DFT results

| Compound | Case | Method | Shortest Al-O bond distance [Å] | Maximum Al–O bond length [Å] | Al(surface)-Cl(adsorbate) bond distance [Å] |
|---|---|---|---|---|---|
| pristine (0001) facet of α-phase Al2O3 | surface Al atom (bonded to 3 O, and to Cl of the adsorbate; 0.4 Å above the adsorbate-free surface's top heavy atom; one of 2 alike) beside intact adsorbed AlMeCl2, 0.73 nm⁻² coverage | r2SCAN+rVV10 | 1.71 | 1.80 | 2.26 |